Calculated properties

| Formula | Case | Functional | Remark | Result |
|---|---|---|---|---|
| gaseous ZnF | name: zinc monofluoride | PBE0-D3(BJ)//ωB97X-D3(BJ) | not checked against measurements | IP_vert 9.60 eV; first adiabatic ionization energy 9.50 eV; vertical electron affinity 1.76 eV; electron affinity (adiabatic) 1.88 eV; first VDE of the corresponding monoanion 2.06 eV |
| an antiparallel bilayer of PtSe2 on GaSe sliding from AbbA BaC to AbbA CbA stacking | sites lettered from the bottom, anions in capitals, strained to a common lattice | rev-vdW-DF2 | not checked against measurements; sensitive to the choice of valence shells | interlayer binding energy (in AbbA CbA stacking) 17.80 meV/Å²; sliding barrier (out of AbbA CbA stacking) 22.58 meV per unit cell; sliding barrier per area (out of AbbA CbA stacking) 1.857 meV/Å²; sliding barrier (out of AbbA BaC stacking) 13.48 meV per unit cell; peak interlayer shear stress (out of AbbA CbA stacking) 438 MPa |